{"formula": "Ca2O3Zn", "sg": "No. 164", "xc": "PBEsol", "harmonic mean of the directional hole effective masses [m0]": 0.880, "Hill-averaged shear modulus GH [GPa]": 45.96, "Young's modulus E in the Hill approximation [GPa]": 123.7, "C11 [GPa]": 208.4, "C12 [GPa]": 116.2}
{"formula": "GaIn2N3", "sg": "No. 164", "case": "with the lattice vectors of Sc2GaN3", "xc": "LDA", "remark": "doubtful", "harmonic mean of the directional hole effective masses [m0]": 0.571}
{"formula": "GeIO6Sc", "sg": "No. 149", "xc": "mBJ", "remark": "doubtful", "harmonic mean of the directional hole effective masses [m0]": 0.708}
{"formula": "Sr3BeN2O", "sg": "P4/mmm", "xc": "TASK", "harmonic mean of the directional hole effective masses [m0]": 0.799}
{"formula": "Ag2Cl6KSb", "sg": "No. 148", "xc": "r2SCAN", "remark": "doubtful", "harmonic mean of the directional hole effective masses [m0]": 4.767}
{"formula": "ordered Cd0.8Mg0.2Te", "sg": "No. 119", "xc": "r2SCAN", "harmonic mean of the directional hole effective masses [m0]": 0.268}
{"formula": "germylrubidium (RbGeH3)", "sg": "No. 11", "xc": "HISS", "harmonic mean of the directional hole effective masses [m0]": 1.018, "Hill-averaged shear modulus GH [GPa]": 6.52, "Young's modulus E in the Hill approximation [GPa]": 16.34, "max. Γ phonon freq. (computed cell) [1/cm]": 1855, "νH": 0.254, "longitudinal acoustic velocity (polycrystalline average) [km/s]": 2.647}
{"formula": "KRhSe2", "sg": "No. 160", "xc": "r2SCAN", "harmonic mean of the directional hole effective masses [m0]": 1.420}